Ba₇CaCd₂ in P1 by MACE-MPA-0 (machine-learned potential) -> aggregate shear-wave velocity VS 1.413 km/s, Debye temperature (elastic) 125.4 K